Mg_Ni defect 4.0 Å beneath the Ni/Si-terminated (111) surface of NiSi, axes b < a < c
functional: rev-vdW-DF2
perpendicular height of magnesium measured from the outermost atoms of the clean surface: -3.82 angstrom
Mg offset from the lattice site: 0.22 angstrom
nearest Mg–Si separation: 2.47 angstrom
nearest Mg–Ni separation: 2.62 angstrom
Mg Bader charge: 1.49 e
maximal displacement magnitude among host atoms: 0.30 angstrom

Mg in place of one Ni atom 3.8 Å below the Si-terminated NiSi2(111) surface
functional: rev-vdW-DF2
remark: metastable, as a structure with a displaced host atom lies lower
perpendicular height of magnesium measured from the outermost atoms of the clean surface: -3.57 angstrom
Mg offset from the lattice site: 0.24 angstrom
nearest Mg–Si separation: 2.53 angstrom
Mg Bader charge: 1.47 e
maximal displacement magnitude among host atoms: 0.56 angstrom

Mg in place of one Si atom 4.5 Å below the Si-terminated IrSi(011) surface, axes b < a < c
functional: rev-vdW-DF2
remark: a whole plane shifted sideways, so it may depend on the slab's size
perpendicular height of magnesium measured from the outermost atoms of the clean surface: -4.50 angstrom
Mg offset from the lattice site: 0.46 angstrom
nearest Mg–Ir separation: 2.55 angstrom
nearest Mg–Si separation: 2.82 angstrom
Mg Bader charge: 1.50 e
maximal displacement magnitude among host atoms: 0.58 angstrom

stepped Mo(321) with one Mo atom at a depth of 4.0 Å replaced by Mg
functional: rev-vdW-DF2
perpendicular height of magnesium measured from the outermost atoms of the clean surface: -4.01 angstrom
Mg offset from the lattice site: 0.01 angstrom
nearest Mg–Mo separation: 2.76 angstrom
Mg Bader charge: 1.47 e
maximal displacement magnitude among host atoms: 0.08 angstrom

single Mg-for-Cu substitution 1.0 Å under the terminating Al plane of θ-CuAl2(001)
functional: rev-vdW-DF2
perpendicular height of magnesium measured from the outermost atoms of the clean surface: -0.45 angstrom
Mg offset from the lattice site: 0.63 angstrom
nearest Mg–Al separation: 2.71 angstrom
nearest Mg–Cu separation: 2.86 angstrom
Mg Bader charge: 1.34 e
maximal displacement magnitude among host atoms: 1.11 angstrom

Mg_Co defect 0.1 Å beneath the Co/Si-terminated (100) surface of CoSi, Mg relaxes off the site
functional: rev-vdW-DF2
perpendicular height of magnesium measured from the outermost atoms of the clean surface: 0.72 angstrom
Mg offset from the lattice site: 0.80 angstrom
nearest Mg–Si separation: 2.59 angstrom
nearest Mg–Co separation: 2.82 angstrom
Mg Bader charge: 1.37 e
maximal displacement magnitude among host atoms: 0.18 angstrom

substitutional Mg on one Al site 1.1 Å below the Al-terminated Al3Ti(110) surface
functional: rev-vdW-DF2
perpendicular height of magnesium measured from the outermost atoms of the clean surface: -1.07 angstrom
Mg offset from the lattice site: 0.03 angstrom
nearest Mg–Ti separation: 2.78 angstrom
nearest Mg–Al separation: 2.80 angstrom
Mg Bader charge: 1.35 e
maximal displacement magnitude among host atoms: 0.07 angstrom